Calculated properties

With transition-state theory on optB88-vdW//r2SCAN+rVV10, we obtain for the reaction HfCl4 → HfCl3* + Cl* at a full inhibitor layer of butanoic acid (bound by nPrCOOH + OH* → C4H7O2* + H2O; 5.0 per nm²) on amorphous HfO2 with 6.7 OH per nm² (1.19 nm² cell, gas at 10 Pa) (remark: not checked against measurements; from a constrained structure, not a true saddle; one patch of a glass that a learned potential made; the inhibitors move aside, over an unknown barrier; the top may be a constrained point on the way into the layer; the top of the way in, as none of the reaction's own was located; with estimated vibrations) a Arrhenius activation energy of the reaction from the adsorbed state (250 °C) of 1.50 eV, a log10 of the rate constant of the reaction from the adsorbed state in s⁻¹ (250 °C) of -3.0 and a log10 of the forward rate per site in s⁻¹, ignoring the reverse reaction (250 °C) of -10.5.

Calculations on the reaction O-H* + Ru(tmm)(CO)3 → O-Ru(CO)3(tmm·H)* (Ru(tmm)(CO)3 = tricarbonyl(trimethylenemethane)ruthenium) at a full inhibitor layer of 1,3-diisopropylimidazol-2-ylidene (bound by IiPr + H* → C9H17N2*; 0.7 per nm²) on amorphous SiO2 film surface with an areal OH density of 4.1/nm² (lateral cell area 1.45 nm², under 10 Pa of gas) with transition-state theory on r2SCAN+rVV10 (remark: not checked against measurements; one patch of a glass that a learned potential made; the slab has a lower form; with estimated vibrations) yield a Arrhenius activation energy of the reaction from the adsorbed state (250 °C) of 1.01 eV, a log10 of the prefactor of the reaction from the adsorbed state in s⁻¹ (250 °C) of 12.7, a log10 of the rate constant of the reaction from the adsorbed state in s⁻¹ (250 °C) of 2.9, a log10 of the reverse rate constant in s⁻¹ (250 °C) of 2.4 and a log10 of the forward rate per site in s⁻¹, ignoring the reverse reaction (250 °C) of -5.0.

With transition-state theory on optB88-vdW//r2SCAN+rVV10, we obtain for the reaction HfCl4 → HfCl3* + Cl* at a full inhibitor layer of butylsilane (bound by SiH3(nBu) → SiC4H11* + ½ H2; 6.1 per nm²) on bare Cu(111) slab (lateral cell area 1.48 nm², under 10 Pa of gas) (remark: not checked against measurements; a surface atom is drawn up, over an unknown barrier; from a constrained structure, not a true saddle; with estimated vibrations) a Arrhenius activation energy of the reaction from the adsorbed state (250 °C) of 4.80 eV, a log10 of the rate constant of the reaction from the adsorbed state in s⁻¹ (250 °C) of -33.5 and a log10 of the reaction probability per collision (250 °C) of -46.7.

Calculations on the reaction [C4H9S]* + Ru(EtCp)2 → EtCp* + [C4H9S]Ru(EtCp) (Ru(EtCp)2 = bis(ethylcyclopentadienyl)ruthenium) at a full inhibitor layer of butanethiol (bound by BuSH → C4H9S* + ½ H2; 5.3 per nm²), less one molecule per cell, on (110)-oriented W with a (2×1) superstructure of O in threefold hollows (one O per two surface W atoms) (lateral cell area 1.70 nm², under 10 Pa of gas) with transition-state theory on optB88-vdW//r2SCAN+rVV10 (remark: not checked against measurements; a lower path may exist; from a constrained structure, not a true saddle; the reference layer relaxed to a lower form; with estimated vibrations) yield a Arrhenius activation energy of the reaction from the adsorbed state (250 °C) of 4.77 eV, a log10 of the rate constant of the reaction from the adsorbed state in s⁻¹ (250 °C) of -32.4 and a log10 of the reaction probability per collision (250 °C) of -42.9.

With transition-state theory on rev-vdW-DF2//r2SCAN+rVV10, we obtain for the reaction [C7H8N]* + MoCl5 → Cl* + [C7H8N]MoCl4* at a full inhibitor layer of p-toluidine (bound by toluidine → C7H8N* + ½ H2; 5.6 per nm²), less one molecule per cell, on pristine (100) surface of TiN (lateral cell area 1.78 nm², under 10 Pa of gas) (remark: not checked against measurements; each molecule is taken to wait as the bound ion; from a constrained structure, not a true saddle; the adsorbed precursor is ionized, so this holds only at about one per cell; the top may be a constrained point on the way into the layer; the top of the way in, as none of the reaction's own was located; with estimated vibrations) a Arrhenius activation energy of the reaction from the adsorbed state (400 °C) of 2.22 eV, a log10 of the rate constant of the reaction from the adsorbed state in s⁻¹ (400 °C) of -5.4 and a log10 of the forward rate per site in s⁻¹, ignoring the reverse reaction (400 °C) of -11.1.

Calculations on the reaction Hacac → acac* + H* (by O-H scission, with the H going to the surface's N; Hacac = acetylacetone (enol)) on bare cubic TaN(100), distorted (lateral cell area 1.54 nm², under 10 Pa of gas) with transition-state theory on r2SCAN+rVV10 (remark: this method missed its lab check on sticking probabilities; a lower path may exist; a structure isn't fully relaxed; its electronic state is in doubt; the ideal slab's distortion is peculiar to this cell) yield a Arrhenius activation energy of the reaction from the adsorbed state (250 °C) of 1.32 eV, a log10 of the prefactor of the reaction from the adsorbed state in s⁻¹ (250 °C) of 13.2, a log10 of the rate constant of the reaction from the adsorbed state in s⁻¹ (250 °C) of 0.4, a log10 of the reverse rate constant in s⁻¹ (250 °C) of 0.0 and a log10 of the forward rate per site in s⁻¹, ignoring the reverse reaction (250 °C) of 0.4.

With transition-state theory on rev-vdW-DF2//r2SCAN+rVV10, we obtain for the reaction C4H11O3Si* + H2 → Si(nBu)(OH)3 + H* at a full inhibitor layer of butyltrihydroxysilane (bound by Si(nBu)(OH)3 + NH2* → SiC4H11O3* + NH3; 3.4 per nm²) on amorphous Si3N4 with 4.3 NH2 and 4.3 NH per nm² (1.16 nm² cell, gas at 10 Pa) (remark: r2SCAN+rVV10 missed its lab check on layers' densities and losses; its edge-sharing tetrahedra may be unusually reactive; one patch of a glass that a learned potential made; the slab has a lower form) a Arrhenius activation energy of the reaction from the adsorbed state (250 °C) of 2.77 eV, a log10 of the rate constant of the reaction from the adsorbed state in s⁻¹ (250 °C) of -16.0, a log10 of the reverse rate constant in s⁻¹ (250 °C) of -0.8, a Arrhenius activation energy of desorption of the gaseous product (250 °C) of 0.98 eV, a log10 of the rate constant of desorption of the gaseous product in s⁻¹ (250 °C) of 10.9 and a log10 of the reaction probability per collision (250 °C) of -30.0.

With transition-state theory on rev-vdW-DF2//r2SCAN+rVV10, we obtain for the reaction CHO2* + H2 → HCOOH + H* at a full inhibitor layer of HCOOH (bound by HCOOH → CHO2* + ½ H2; 7.2 per nm²) on bare Mo(110) slab (lateral cell area 1.54 nm², under 10 Pa of gas) (remark: r2SCAN+rVV10 missed its lab check on layers' densities and losses; a lower path may exist; the saddle may be that of another motion) a Arrhenius activation energy of the reaction from the adsorbed state (250 °C) of 1.58 eV, a log10 of the rate constant of the reaction from the adsorbed state in s⁻¹ (250 °C) of -3.9, a log10 of the reverse rate constant in s⁻¹ (250 °C) of 4.7 and a log10 of the reaction probability per collision (250 °C) of -16.9.

With transition-state theory on r2SCAN+rVV10, we obtain for the reaction HfCp2Me2 → C12H15Hf* + H* (by C-H scission; HfCp2Me2 = bis(cyclopentadienyl)dimethylhafnium) at a full inhibitor layer of (dimethylamino)trimethylsilane (bound by SiMe3(NMe2) → SiC5H14N* + ½ H2; 1.9 per nm²), less one molecule per cell, on bare Ru(0001) slab (lateral cell area 1.57 nm², under 10 Pa of gas) (remark: not checked against measurements; an unconfirmed saddle; the inhibitors move aside, over an unknown barrier; with estimated vibrations) a Arrhenius activation energy of the reaction from the adsorbed state (250 °C) of 0.35 eV, a log10 of the prefactor of the reaction from the adsorbed state in s⁻¹ (250 °C) of 13.1, a log10 of the rate constant of the reaction from the adsorbed state in s⁻¹ (250 °C) of 9.8 and a log10 of the reaction probability per collision (250 °C) of 0.0.

With transition-state theory on optB88-vdW//r2SCAN+rVV10, we obtain for the reaction RuH(chd)(CO)2* + H2 → RuH(chd)(CO)(H2)* + CO on Si(100)-(2×1), with one H on each dimer atom, carrying the product of Ru(chd)(CO)3 → Ru(chd)(CO)2* + CO (lateral cell area 1.18 nm², under 10 Pa of gas) (remark: not checked against measurements; an unconfirmed saddle; other bonds change too; the saddle may be that of another motion; with estimated vibrations) a Arrhenius activation energy of the reaction from the adsorbed state (250 °C) of 1.81 eV, a log10 of the rate constant of the reaction from the adsorbed state in s⁻¹ (250 °C) of -7.7, a log10 of the reverse rate constant in s⁻¹ (250 °C) of 10.3 and a log10 of the reaction probability per collision (250 °C) of -20.1.

Calculations on the reaction O-H* + WOCl4 → O-WOCl3* + HCl at a full inhibitor layer of (dimethylamino)trimethylsilane (bound by SiMe3(NMe2) + H* → SiC3H9* + C2H7N; 2.7 per nm²), less one molecule per cell, on amorphous Al2O3 film surface with an areal OH density of 7.2/nm² (lateral cell area 1.11 nm², under 10 Pa of gas) with transition-state theory on optB88-vdW//r2SCAN+rVV10 (remark: not checked against measurements; one patch of a glass that a learned potential made; the slab has a lower form; with estimated vibrations) yield a Arrhenius activation energy of the reaction from the adsorbed state (400 °C) of 0.56 eV, a log10 of the rate constant of the reaction from the adsorbed state in s⁻¹ (400 °C) of 9.1, a log10 of the reverse rate constant in s⁻¹ (400 °C) of 6.9, a log10 of the rate constant of desorption of the gaseous product in s⁻¹ (400 °C) of 12.9 and a log10 of the reaction probability per collision (400 °C) of 0.0.

Calculations on the reaction O-H* + Ru(EtCp)2 → O-Ru(EtCp)* + EtCpH (Ru(EtCp)2 = bis(ethylcyclopentadienyl)ruthenium) at a full inhibitor layer of aniline (bound by aniline + OH* → C6H6N* + H2O; 2.7 per nm²), less one molecule per cell, on a-MoO3 with 4.1 OH/nm² (Mo native oxide model) (lateral cell area 1.46 nm², under 10 Pa of gas) with transition-state theory on rev-vdW-DF2//r2SCAN+rVV10 (remark: not checked against measurements; an unconfirmed saddle; one patch of a glass that a learned potential made; with estimated vibrations) yield a Arrhenius activation energy of the reaction from the adsorbed state (250 °C) of 0.25 eV, a log10 of the rate constant of the reaction from the adsorbed state in s⁻¹ (250 °C) of 10.6 and a log10 of the reaction probability per collision (250 °C) of -11.4.

With transition-state theory on optB88-vdW//r2SCAN+rVV10, we obtain for the reaction RuO4 → RuO3* + O* on pristine (100) surface of TiC (lateral cell area 1.21 nm², under 10 Pa of gas) (remark: r2SCAN+rVV10 missed its lab check on sticking probabilities; a structure isn't fully relaxed; its electronic state is in doubt; with estimated vibrations) a Arrhenius activation energy of the reaction from the adsorbed state (250 °C) of 1.07 eV, a log10 of the rate constant of the reaction from the adsorbed state in s⁻¹ (250 °C) of 3.0, a log10 of the reverse rate constant in s⁻¹ (250 °C) of -3.8 and a log10 of the reaction probability per collision (250 °C) of 0.0.